Calculated properties

Crystal; Space group; Case; Method; Result
Li2ScBiS4; C2/m; -; DFT-PBEsol; "lattice parameter a 12.33 Å; unit-cell parameter b 3.776 Å; unit-cell edge length c 6.675 Å; volumetric mass density 4.298 g/cc; average nearest-neighbor distance 2.618 Å; conventional unit cell angle β 99.90 °"
MgAu2SiS4; Pmn2_1; -; PBE+D3(BJ); "lattice parameter a 7.587 Å; unit-cell parameter b 6.910 Å; unit-cell edge length c 6.352 Å; volumetric mass density 5.730 g/cc; average nearest-neighbor distance 2.231 Å; average layer-to-layer distance 6.910 Å"
Co2NiSi6; P-3m1; point defect Al_Co, dopant: Al, 25%; DFT-PBEsol; "lattice parameter a 3.753 Å; unit-cell edge length c 9.890 Å; average of the 8 shortest interatomic distances from the doping site 2.643 Å; atomic volume change ΔΩ/Ω0 6.440 %"
ScCd3; P6_3/mmc; point defect Ta_Sc, substituted fraction x = 1/6; DFT-PBE; "lattice parameter a 6.346 Å; unit-cell edge length c 4.900 Å; average of the 12 shortest interatomic distances from the doping site 3.084 Å; atomic volume change ΔΩ/Ω0 -1.660 %"